Computed values

1. amorphous SiO₂ with a surface OH density of 4.1 nm⁻², band of the C-C stretch of CH bonded to two C and Hf (mixed with the skeletal bend at Hf bonded to five C, two N and O; the lower in wavenumber of 2 such; one mode per cell) at the reacting site before the step O-H* + O-Hf(C5H5)(NMe2)2* → (O)2Hf(C5H5)(NMe2)* + HNMe2 (earlier: HfCp(NMe2)3 binds at O-H and loses NMe2 as HNMe2), 1.5 nm² surface cell: r2SCAN+rVV10 (remark: one small patch, and a learned potential made the glass) mean length of the stretching bonds 1.416 Å, Cartesian force constant between the bond's two atoms (along the bond) 29.0 eV/Å², share of the named motion in the band 64 %
2. otherwise H-passivated Si(001)-(2×1) surface, band of the Si-H stretch of SiH bonded to Ge and two Si (one mode per cell) at the reacting site after the step Si2H6(g) → Si2H5* + H* (at the two atoms of one dimer (bare Si and bare Ge)), 2.4 nm² surface cell: r2SCAN+rVV10 (remark: the product may have lower forms) mean length of the stretching bonds 1.493 Å, Cartesian force constant between the bond's two atoms (along the bond) 16.1 eV/Å²